β-Si3N4(10-10) with 4.5 NH2 and 4.5 NH per nm², intact adsorbed AlMe3, coverage 0.76 per nm²; r²SCAN on r²SCAN+rVV10 geometries; shift of the vacuum level by the adsorbate (relative to the adsorbate-free surface): 0.65 eV
monoclinic HfO₂(1̄11) hydroxylated to 2.3 bridged and 2.3 terminal OH groups/nm², intact adsorbed AlHMe2, adsorbed at a surface density of 0.76 × 10¹⁴ per cm²; r²SCAN on r²SCAN+rVV10 geometries (remark: a bond of the surface opens); shift of the vacuum level by the adsorbate (relative to the adsorbate-free surface): 0.17 eV